We ran r²SCAN+SOC on NbCuZn2 in Cmmm and found that its cell volume per atom is 14.2 Å³ per atom. We ran DFT (r2SCAN) on Pt₅Au in P4/mmm (under 5 GPa) (remark: without LO-TO splitting) and found that its highest optical phonon frequency at Γ is 194 1/cm.